{"formula": "TiNbC (titanium niobium carbide)", "sg": "P-3m1", "case": "periodic 2/2 multilayer", "xc": "r2SCAN", "volume per atom [Å³ per atom]": 13.7}
{"formula": "LaScPd2InGa", "sg": "P2/c", "case": "periodic 2/2 multilayer", "xc": "r2SCAN", "density [g/cm3]": 7.558, "average nearest-neighbour interatomic distance [Å]": 2.749, "unit-cell edge length a [Å]": 7.013, "b lattice parameter [Å]": 9.213, "cell parameter along the c axis [Å]": 7.906, "conventional unit cell angle β [deg]": 90.45}
{"formula": "B1 indium(II) selenide", "xc": "PBEsol", "volume per atom [Å³ per atom]": 24.5}
{"formula": "ordered Mg0.5Cd0.5Y3Al2", "sg": "P4/mmm", "case": "periodic 2/2 multilayer", "xc": "PBEsol", "volume per atom [Å³ per atom]": 23.7}
{"formula": "Rh-Sn-Pb compound RhSnPb", "sg": "Cmce", "case": "periodic 1/1 multilayer", "xc": "LDA", "density of electronic states g(E) within roughly 0.4 eV on either side of the Fermi level [states/eV per atom]": 0.472}
{"formula": "Ti3Te2Se", "sg": "R32", "xc": "WC", "remark": "doubtful: it includes the strain energy of another functional's geometry", "E_form [eV per atom]": -0.84}
{"formula": "La-Ag-Al compound LaAg2Al2", "sg": "I4/mmm", "xc": "PET-OMat-S (machine-learned potential)", "E_form [eV per atom]": -0.37}
{"formula": "SnPbO2", "sg": "Pm", "case": "3 + 3 superlattice", "xc": "HSE06", "hole conductivity effective mass (directional harmonic mean) [mₑ]": 1.332}
{"formula": "Fe-Pd-Pt-Ni compound Fe3Pd2Pt2Ni", "sg": "I4mm", "case": "periodic 1/1 multilayer", "xc": "rVV10", "volume per atom [Å³ per atom]": 14.1}
{"formula": "MgCd2Ga", "sg": "Cmcm", "xc": "r2SCAN", "density of electronic states g(E) within roughly 0.4 eV on either side of the Fermi level [states/eV per atom]": 0.298}
{"formula": "TiGeO4", "sg": "I41/amd", "xc": "MACE-MPA-0 (machine-learned potential)", "E_form [eV per atom]": -2.32}
{"formula": "V2SnSb (vanadium tin antimonide)", "sg": "Pmmm", "case": "periodic 1/1 multilayer", "xc": "SevenNet-l3i5 (machine-learned potential)", "bulk modulus B [GPa]": 118}
{"formula": "zinc-blende SiGe", "sg": "F-43m", "xc": "PBEsol", "Hill shear modulus [GPa]": 57.52, "E_Hill [GPa]": 139.7, "second-order elastic constant C11 [GPa]": 138.7, "second-order elastic constant C12 [GPa]": 52.78, "second-order elastic constant C44 [GPa]": 69.94, "ν (Hill average)": 0.214}
{"formula": "Zr-Sn-Pb compound Zr6SnPb", "sg": "P-3m1", "case": "periodic 2/2 multilayer", "xc": "r2SCAN", "density [g/cm3]": 8.019, "average nearest-neighbour interatomic distance [Å]": 3.156, "unit-cell edge length a [Å]": 6.334, "cell parameter along the c axis [Å]": 10.41, "Sn–neighbour distance averaged over the 12 closest atoms [Å]": 3.163, "Pb–neighbour distance averaged over the 12 closest atoms [Å]": 3.181}
{"formula": "V-Pd-Au compound VPdAu", "sg": "Pmmn", "case": "periodic 2/2 multilayer", "xc": "PBEsol", "volume per atom [Å³ per atom]": 14.7}
{"formula": "Eu2Zn2SiGe", "sg": "P-6m2", "case": "1 + 1 superlattice", "xc": "PBEsol", "E_form [eV per atom]": -0.60}
{"formula": "La-Pd-Ag compound La2Pd2Ag", "sg": "Cmmm", "xc": "r2SCAN", "volume per atom [Å³ per atom]": 24.5}
{"formula": "Y2CuInC (yttrium copper indium carbide)", "sg": "P4/mmm", "xc": "PBEsol", "volume per atom [Å³ per atom]": 19.2}
{"formula": "cadmium carbodiimide", "sg": "R-3m", "xc": "HSE06", "theoretical band gap [eV]": 3.65}
{"formula": "CrTi2HfC2N2", "sg": "Cm", "case": "periodic 2/2 multilayer", "xc": "PBEsol", "density [g/cm3]": 7.908, "average nearest-neighbour interatomic distance [Å]": 2.066, "unit-cell edge length a [Å]": 10.01, "b lattice parameter [Å]": 3.068, "cell parameter along the c axis [Å]": 5.266, "conventional unit cell angle β [deg]": 100.7}
{"formula": "CdHgAs2P2", "sg": "C2", "case": "1 + 1 superlattice", "xc": "HSE06", "remark": "doubtful: it includes the strain energy of another functional's geometry", "E_form [eV per atom]": -0.05}
{"formula": "Mg-Hf-Zr-Pd compound MgHfZrPd", "sg": "P4mm", "xc": "PBEsol", "volume per atom [Å³ per atom]": 19.4}
{"formula": "CrV2C", "sg": "Cmcm", "xc": "PBEsol", "density of electronic states g(E) within roughly 0.4 eV on either side of the Fermi level [states/eV per atom]": 0.695}
{"formula": "Hf2Zr2CN2", "sg": "P2", "case": "periodic 2/2 multilayer", "xc": "r2SCAN", "volume per atom [Å³ per atom]": 13.8}